DFT results

## ScIn2AlO6 in R3, on the lattice of ScGa2AlO6
PBE results
mean distance to the nearest neighbour: 1.909 Å
mean distance from the In site to its 6 nearest neighbours: 2.127 Å

## GaAl2N2P in P21, on the lattice of GaAl2N2As
PBE results
mean distance to the nearest neighbour: 2.029 Å
mean distance from the P site to its 4 nearest neighbours: 2.377 Å

## orthorhombic SnGeO$_{4}$ in Cmmm, (001) plane strained biaxially by +3%, remaining dimensions unchanged
PBEsol results
mean distance to the nearest neighbour: 1.974 Å
shortest distance from Sn to its first shell of neighbours: 2.047 Å
longest distance from Sn to its first shell of neighbours: 2.153 Å

## 4H-SiC, (0001) plane strained biaxially by -2.4%, remaining dimensions unchanged
PBE results
mean distance to the nearest neighbour: 1.859 Å
shortest distance from Si to its first shell of neighbours: 1.858 Å
longest distance from Si to its first shell of neighbours: 1.890 Å